{"formula": "gas-phase dissociative ionization e⁻ + BCl3(py) → BCl3 + pyridine⁺ + 2 e⁻", "case": "py: pyridine", "xc": "B2GP-PLYP-D3(BJ)//ωB97X-D3(BJ)", "remark": "not checked against measurements", "0 K thermochemical threshold energy [eV]": 10.28}
{"formula": "neutral loss of CO on electron ionization of gaseous MnH(CO)4 (products: MnH(CO)3⁺ + CO + 2 e⁻)", "xc": "PBE0-D3(BJ)//ωB97X-D3(BJ)", "remark": "not checked against measurements; a ground state's spin is unsure", "0 K thermochemical threshold energy [eV]": 8.74}
{"formula": "Br atom elimination from SnH2Br upon gas-phase electron capture to leave the SnH2⁻ anion", "xc": "B2GP-PLYP-D3(BJ)//ωB97X-D3(BJ)", "remark": "not checked against measurements", "0 K thermochemical threshold energy [eV]": 1.19}
{"formula": "gas-phase ion-pair formation e⁻ + ZnMe(StBu) → Zn(StBu)⁺ + CH3⁻ + e⁻", "xc": "B2GP-PLYP-D3(BJ)//ωB97X-D3(BJ)", "remark": "not checked against measurements", "0 K thermochemical threshold energy [eV]": 10.58}
{"formula": "the gas-phase dissociative ionization e⁻ + AlCl(OSiMe3) → Al(OSiMe3) + Cl⁺ + 2 e⁻", "xc": "ωB97M-V//ωB97X-D3(BJ)", "remark": "not checked against measurements", "0 K thermochemical threshold energy [eV]": 15.82}
{"formula": "neutral loss of PH3 on electron ionization of gaseous GeCl2(PH3) (products: GeCl2⁺ + PH3 + 2 e⁻)", "xc": "PBE0-D3(BJ)//ωB97X-D3(BJ)", "remark": "not checked against measurements", "0 K thermochemical threshold energy [eV]": 10.51}
{"formula": "gas-phase dissociative electron attachment e⁻ + MgH(OMe) → Mg(OMe) + H⁻", "xc": "CCSD(T)//ωB97X-D3(BJ)", "remark": "not checked against measurements", "0 K thermochemical threshold energy [eV]": 2.25}
{"formula": "the gas-phase dissociative ionization e⁻ + AsCl2(NEtMe) → AsCl(NEtMe) + Cl⁺ + 2 e⁻", "xc": "ωB97M-V//ωB97X-D3(BJ)", "remark": "not checked against measurements", "0 K thermochemical threshold energy [eV]": 16.33}
{"formula": "gas-phase dissociative ionization e⁻ + FeCpH(CO) → FeCpH + CO⁺ + 2 e⁻", "xc": "PBE0-D3(BJ)//ωB97X-D3(BJ)", "remark": "not checked against measurements", "0 K thermochemical threshold energy [eV]": 14.87}
{"formula": "reaction TaCl5(CO)(g) + e⁻ → TaCl4(CO)⁺(g) + Cl⁻(g) + e⁻", "xc": "PBE0-D3(BJ)//ωB97X-D3(BJ)", "remark": "not checked against measurements", "0 K thermochemical threshold energy [eV]": 7.23}
{"formula": "H atom elimination from ZnH(CF3) upon gas-phase electron capture to leave the Zn(CF3)⁻ anion", "xc": "ωB97M-V//ωB97X-D3(BJ)", "remark": "not checked against measurements", "0 K thermochemical threshold energy [eV]": 1.59}
{"formula": "gas-phase dissociative electron attachment e⁻ + HfMeCl2 → HfMeCl + Cl⁻", "xc": "r²SCAN-D4//ωB97X-D3(BJ)", "remark": "not checked against measurements", "0 K thermochemical threshold energy [eV]": 1.92}
{"formula": "InI + O⁺ + 2e⁻ channel in the electron ionization of gas-phase InOI", "xc": "B2GP-PLYP-D3(BJ)//ωB97X-D3(BJ)", "remark": "not checked against measurements", "0 K thermochemical threshold energy [eV]": 16.01}
{"formula": "gas-phase dissociative electron attachment e⁻ + GaMe2F → GaMe2⁻ + F", "xc": "PBE0-D3(BJ)//ωB97X-D3(BJ)", "remark": "not checked against measurements", "0 K thermochemical threshold energy [eV]": 4.78}
{"formula": "electron-impact cracking of C2HF gas to C2H⁺ + F + 2e⁻", "case": "parent molecule: fluoroacetylene", "xc": "ωB97M-V//ωB97X-D3(BJ)", "0 K thermochemical threshold energy [eV]": 17.18}
{"formula": "the gas-phase dissociative ionization e⁻ + GeF4(NCMe) → GeF3(NCMe)⁺ + F + 2 e⁻", "case": "NCMe: acetonitrile", "xc": "PBE0-D3(BJ)//ωB97X-D3(BJ)", "remark": "not checked against measurements", "0 K thermochemical threshold energy [eV]": 11.82}
{"formula": "gas-phase dissociative electron attachment e⁻ + Zr(OMe)4 → Zr(OMe)3⁻ + OCH3", "xc": "PBE0-D3(BJ)//ωB97X-D3(BJ)", "remark": "not checked against measurements", "0 K thermochemical threshold energy [eV]": 4.44}
{"formula": "the gas-phase dissociative electron attachment e⁻ + AsH(iPr) → As(iPr)⁻ + H", "xc": "PBE0-D3(BJ)//ωB97X-D3(BJ)", "remark": "not checked against measurements", "0 K thermochemical threshold energy [eV]": 2.04}
{"formula": "the gas-phase dissociative electron attachment e⁻ + ZnCl2 → ZnCl + Cl⁻", "xc": "CCSD(T)//ωB97X-D3(BJ)", "remark": "not checked against measurements", "0 K thermochemical threshold energy [eV]": 0.95}
{"formula": "gas-phase dissociative ionization e⁻ + GaMe2(OtBu) → GaMe2 + OtBu⁺ (rearranged) + 2 e⁻", "xc": "ωB97M-V//ωB97X-D3(BJ)", "remark": "not checked against measurements", "0 K thermochemical threshold energy [eV]": 9.93}
{"formula": "the gas-phase dissociative electron attachment e⁻ + Ge(O)H2 → Ge(O)H⁻ + H", "xc": "PBE0-D3(BJ)//ωB97X-D3(BJ)", "remark": "not checked against measurements", "0 K thermochemical threshold energy [eV]": 0.70}
{"formula": "the gas-phase dissociative ionization e⁻ + SiH3CH2SiH2Me → SiH3CH2SiH2⁺ (rearranged) + CH3 + 2 e⁻", "case": "parent molecule: 1,3-disilabutane", "xc": "ωB97M-V//ωB97X-D3(BJ)", "remark": "not checked against measurements", "0 K thermochemical threshold energy [eV]": 10.37}
{"formula": "gas-phase ion-pair formation e⁻ + BMe2(iPr) → BMe(iPr)⁺ + CH3⁻ + e⁻", "xc": "PBE0-D3(BJ)//ωB97X-D3(BJ)", "remark": "not checked against measurements", "0 K thermochemical threshold energy [eV]": 10.24}
{"formula": "the gas-phase dissociative ionization e⁻ + HfCpBr2 → HfBr2⁺ + Cp + 2 e⁻", "xc": "B2GP-PLYP-D3(BJ)//ωB97X-D3(BJ)", "remark": "not checked against measurements", "0 K thermochemical threshold energy [eV]": 12.16}
{"formula": "PtOBr + Br⁺ + 2e⁻ channel in the electron ionization of gas-phase PtOBr2", "xc": "r²SCAN-D4//ωB97X-D3(BJ)", "remark": "not checked against measurements; includes a large, rough spin-orbit shift; a ground state's spin is unsure", "0 K thermochemical threshold energy [eV]": 13.81}
{"formula": "gas-phase ion-pair formation e⁻ + GaCl(OiPr) → Ga(OiPr)⁺ + Cl⁻ + e⁻", "xc": "PBE0-D3(BJ)//ωB97X-D3(BJ)", "remark": "not checked against measurements", "0 K thermochemical threshold energy [eV]": 7.38}
{"formula": "the gas-phase ion-pair formation e⁻ + BiH → Bi⁺ + H⁻ + e⁻", "xc": "B2GP-PLYP-D3(BJ)//ωB97X-D3(BJ)", "remark": "not checked against measurements; an atom's spin-orbit lowering may be too small", "0 K thermochemical threshold energy [eV]": 8.84}
{"formula": "the gas-phase dissociative electron attachment e⁻ + MoCp(CO)2 → Mo(CO)2⁻ + Cp", "xc": "B2GP-PLYP-D3(BJ)//ωB97X-D3(BJ)", "remark": "not checked against measurements", "0 K thermochemical threshold energy [eV]": 3.27}
{"formula": "the gas-phase dissociative electron attachment e⁻ + MoO(OMe)2 → Mo(OMe)2 + O⁻", "xc": "PBE0-D3(BJ)//ωB97X-D3(BJ)", "remark": "not checked against measurements; a ground state's spin is unsure", "0 K thermochemical threshold energy [eV]": 5.37}
{"formula": "the gas-phase dissociative electron attachment e⁻ + SnMe3(GeH3) → SnMe3⁻ + GeH3", "xc": "ωB97M-V//ωB97X-D3(BJ)", "remark": "not checked against measurements", "0 K thermochemical threshold energy [eV]": 1.20}
{"formula": "NH3⁺ + GaH + 2e⁻ fragmentation channel of gas-phase GaH(NH3) under electron impact", "xc": "r²SCAN-D4//ωB97X-D3(BJ)", "remark": "not checked against measurements", "0 K thermochemical threshold energy [eV]": 10.40}
{"formula": "the gas-phase dissociative electron attachment e⁻ + [LiF]2 → LiF⁻ + LiF", "xc": "PBE0-D3(BJ)//ωB97X-D3(BJ)", "remark": "not checked against measurements", "0 K thermochemical threshold energy [eV]": 2.11}